Computed values

compound & case & functional & remark & result \\
\hline
layered hexagonal AlN co-doped with 8.33 cat% Zn and 8.33 cat% Ti, held flat & epitaxially strained to the (0001) plane of the wurtzite phase at 0% biaxial strain, single Al$_{40}$Zn$_{4}$Ti$_{4}$N$_{48}$ SQS & r2SCAN+rVV10 & - & Q$_{Bader}$(Al), mean 2.52 e; Q$_{Bader}$(Zn), mean 1.13 e; Q$_{Bader}$(Ti), mean 2.05 e; Q$_{Bader}$(N), mean -2.37 e \\
aluminum- and hydrogen-doped tetragonal HfO$_{2}$ (space group P42/nmc) with Al on 3.12% of the cation sites and H on 1.56% of the anion sites & fully relaxed Hf$_{31}$AlO$_{63}$H supercell, one special quasi-random structure & r2SCAN+rVV10 & the tetragonal cell is distorted, and is tetragonal only on average & Q$_{Bader}$(Al), mean 2.59 e; Q$_{Bader}$(Hf), mean 2.73 e; Q$_{Bader}$(O), mean -1.37 e; Q$_{Bader}$(H), mean -0.63 e \\
zinc-blende-type AlN alloyed with Mg and Ge at cation fractions of 8.33% and 8.33%, respectively & fully relaxed Al$_{40}$Mg$_{4}$Ge$_{4}$N$_{48}$ supercell, one special quasi-random structure & r2SCAN+rVV10 & - & Q$_{Bader}$(Al), mean 2.49 e; Q$_{Bader}$(Ge), mean 2.04 e; Q$_{Bader}$(Mg), mean 1.69 e; Q$_{Bader}$(N), mean -2.39 e \\
Al$_{0.67}$Sc$_{0.33}$N with 2.08% of anion sites occupied by As, in the layered hexagonal form held flat & fully relaxed Al$_{32}$Sc$_{16}$N$_{47}$As supercell, one special quasi-random structure & r2SCAN+rVV10 & - & Q$_{Bader}$(Al), mean 2.50 e; Q$_{Bader}$(Sc), mean 1.88 e; Q$_{Bader}$(N), mean -2.30 e; Q$_{Bader}$(As), mean -2.11 e \\
Fe-doped layered hexagonal AlN (8.33% of cation sites, layers held flat) & fully relaxed Al$_{44}$Fe$_{4}$N$_{48}$ supercell, one special quasi-random structure & r2SCAN+rVV10 & - & Q$_{Bader}$(Al), mean 2.53 e; Q$_{Bader}$(Fe), mean 1.57 e; Q$_{Bader}$(N), mean -2.45 e \\
zinc-blende-type Al$_{0.67}$Sc$_{0.33}$N alloyed with Ca and Ti at cation fractions of 4.17% and 4.17%, respectively & fully relaxed Al$_{28}$Sc$_{16}$Ti$_{2}$Ca$_{2}$N$_{48}$ supercell, one special quasi-random structure & r2SCAN+rVV10 & - & Q$_{Bader}$(Al), mean 2.48 e; Q$_{Bader}$(Sc), mean 1.86 e; Q$_{Bader}$(Ca), mean 1.41 e; Q$_{Bader}$(Ti), mean 2.02 e; Q$_{Bader}$(N), mean -2.21 e \\